formula	space group	method	incompressibility [GPa]
GaAuK	#62	r2SCAN	38